Calculated properties

Q: What does r2SCAN meta-GGA give for tetragonal PrNi$_2$B$_2$C (space group I4/mmm, tetragonal)?
A: The superconducting transition temperature for μ* = 0.10 without 4f moments is 0.43 K and the superconducting transition temperature for μ* = 0.16 without 4f moments is 0.00 K.